compound  symmetry  case  functional  atomic volume [Å³/atom]
AgSbTe  Pnma  -  SevenNet-l3i5 (machine-learned potential)  33.3
TlCu3Se2  C2/m  +1.5% biaxial strain in the (001) plane  HSE06  20.5
D019 Mn3Ga  P6_3/mmc  -  r2SCAN  14.4
C4H9NO2Se  P-1  +1% uniaxial strain along [010]  rVV10  9.0
NbNi2  Fd-3m  -  r2SCAN  12.7
Pb5HgS6  C2/m  -0.8% biaxial strain in the (001) plane  PBEsol  24.6
BaAl2Ga2O7  P6_3/m  at 6 GPa  PET-OMAD-S (machine-learned potential)  11.8
NiCuAl2  Imm2  +2% biaxial strain in the (001) plane  PET-OMat-S (machine-learned potential)  13.3